DFT results

Compound, Symmetry, System, Functional, Result
Al2Ga3InN6, Pm, uniaxially strained by -1% along [010], GGA-PBEsol, "strain energy per atom 0.986 meV per atom; uniaxial stress (+ tensile, − compressive) -2.627 GPa"
SnSSe, P-3m1, "-2.4% biaxial strain in the (0001) plane, other dimensions held", vdW-DF-cx, strain energy per atom 13.07 meV per atom; avg. in-plane stress (+ = tension) -3.712 GPa
MoN, P6_3/mmc, "(0001) plane strained biaxially by +2%, remaining dimensions unchanged", MACE-MPA-0 (machine-learned potential), strain energy per atom 21.57 meV per atom; avg. in-plane stress (+ = tension) 16.38 GPa
GeHfMg2O6, R3, (0001)-plane biaxial strain: +2.25%, PET-OMat-S+D3(BJ) (machine-learned potential), strain energy per atom 13.15 meV per atom; avg. in-plane stress (+ = tension) 8.381 GPa